Calculated properties

Q: What does r2SCAN give for a (110)-oriented orthorhombic BeSiP2 surface in Pna2_1, orthorhombic?
A: The surface energy per unit area is 1.06 J m⁻².